DFT results

crystal, symmetry, functional, volume [Å³ per atom]
Zn5S4Te, I-4m2, DFT (r2SCAN), 21
C2 Ge1 Pb3, P3m1, DFT (PBE), 24
Bi1 S1 Sc1 Te2, R3m, PBE+D3(BJ), 27
Br2 Cd1 Cl2 Zn1, Cm, PET-OMAD-S+D3(BJ) (machine-learned potential), 23